Formula & Symmetry & System & measured & Method & Result \\
\hline
TiMo2VTe8 & Pm & -1.2% biaxial strain in the (001) plane & - & PBE+D3(BJ) & a 6.358 Å; length of lattice vector b 3.400 Å; c-axis length 13.10 Å; D_calc 7.695 g cm⁻³; average nearest-neighbor distance 2.707 Å; minimum distance from Te to its nearest neighbors 2.646 Å \\
ilmenite-type MgSnO3 & R-3, no. 148 & R-3 order with 25% unlike pairs & MgSnO3 (rhombohedral, R-3): a = 5.234 Å & DFT (PBEsol) & a 5.279 Å; c-axis length 14.10 Å; D_calc 5.591 g cm⁻³; average nearest-neighbor distance 2.045 Å \\
Al1 Br2 P2 Sb1 & P2/m, no. 10 & at 3 GPa & - & DFT (PBEsol) & a 4.553 Å; length of lattice vector b 3.825 Å; c-axis length 7.614 Å; D_calc 4.689 g cm⁻³; average nearest-neighbor distance 2.440 Å; minimum distance from P to its nearest neighbors 2.115 Å \\
As2 Co1 K2 O7 & P-421m, no. 113 & - & - & PBE+U & a 8.355 Å; c-axis length 5.892 Å \\
Cl2 Cu1 N2 Rh2 & R3m, no. 160 & +1.5% biaxial strain in the (11-20) plane & - & DFT (PBEsol) & a 6.253 Å; c-axis length 17.50 Å; D_calc 6.283 g cm⁻³; average nearest-neighbor distance 2.065 Å; minimum distance from Cl to its nearest neighbors 2.279 Å; distance from chlorine to the furthest atom in its first coordination sphere 2.641 Å \\
BaSrHf2O6 & P4/mmm & - & - & r2SCAN meta-GGA & a 4.134 Å; c-axis length 8.268 Å; D_calc 7.965 g cm⁻³; average nearest-neighbor distance 2.229 Å; minimum distance from Hf to its nearest neighbors 2.040 Å; distance from hafnium to the furthest atom in its first coordination sphere 2.094 Å \\
ordered K0.5Li0.5TaO3 & R3, no. 146 & - & - & DFT (PBE) & a 5.631 Å; c-axis length 14.09 Å; D_calc 6.490 g cm⁻³; average nearest-neighbor distance 2.024 Å \\
Al3 As2 Sb1 & P3m1, no. 156 & +0.5% biaxial strain in the (0001) plane & - & r2SCAN meta-GGA & a 4.141 Å; c-axis length 20.36 Å; D_calc 3.872 g cm⁻³; average nearest-neighbor distance 2.508 Å; minimum distance from Sb to its nearest neighbors 2.599 Å; distance from antimony to the furthest atom in its first coordination sphere 2.672 Å \\